Computed values

## Ba4Sr4Cu3AgSb4 in P-43m
DFT-PBEsol results
ΔHf: -0.56 eV/atom

## tetragonal Mg₃Si₂ in P4/mbm
DFT (r2SCAN) results
ΔHf: -0.05 eV/atom

## tetragonal Ni₃RuY₄ in P4/mmm
r2SCAN+rVV10 results
remark: doubtful: it includes the strain energy of another functional's geometry
ΔHf: -0.35 eV/atom

## orthorhombic HgZn₂S₃ in Cmc2₁
rev-vdW-DF2 results
remark: doubtful: it includes the strain energy of another functional's geometry
ΔHf: -0.65 eV/atom